DFT results

DFT-r2SCAN predicts that the Nb₂Zn₃Al (101̄1) surface in R3̄m, #166 (Zn₂Al termination above Nb) has an E_vac − EF of 4.58 eV.
DFT-r2SCAN gives the La₃CuN₃ (001) surface in P4/mmm, #123 (LaN termination above Cu) an E_vac − EF of 3.04 eV.
DFT-r2SCAN predicts that the Mn₂Ni₃Pt₃ (001) surface in Pmmm, #47 (MnPt termination above 2 Ni) has an E_vac − EF of 4.86 eV.
r²SCAN+rVV10 gives the NiAs-type ScTe (0001) surface (a half-occupied layer of Te termination above Sc) an E_vac − EF of 4.32 eV.
DFT-r2SCAN predicts that the (101) surface of SrAuZn3 in I4mm (ending in Sr over Zn and Au) has an E_vac − EF of 2.33 eV.
DFT-r2SCAN predicts that the V₄MoSb₄ (100) surface in I4/m, #87 (Sb termination above V) has an E_vac − EF of 4.58 eV.
DFT-r2SCAN gives the Ti₅Ga₄ (0001) surface in P6₃/mcm, #193 (Ti₃Ga₃ termination above Ti₂Ga) an E_vac − EF of 4.16 eV.
DFT-r2SCAN predicts that the (111) surface of Hf6Co16Si7 in Fm-3m (ending in Co over 3 Si) has an E_vac − EF of 4.20 eV.
r²SCAN+rVV10 predicts that the Y₃C₂ (0001) surface in R3̄m, #166 (Y termination above C) has an E_vac − EF of 3.69 eV.
DFT-r2SCAN predicts that the (001) surface of Rh2TiAl in I4/mmm (ending in TiAl over 2 Rh) has an E_vac − EF of 4.03 eV.
DFT-r2SCAN gives the full-Heusler Co₂FeSi (100) surface (a half-occupied layer of FeSi termination above 2 Co) an E_vac − EF of 4.31 eV.
DFT-r2SCAN predicts that the Pd₅Te (010) surface in C2/m, #12 (Pd₅Te termination above Pd₅Te) has an E_vac − EF of 4.90 eV.